crystal; theory; remark; thermochemical threshold energy at 0 K [eV]
the gas-phase dissociative electron attachment e⁻ + InF(OH)2 → In(OH)2⁻ + F; ωB97M-V//ωB97X-D3(BJ); not checked against measurements; 2.20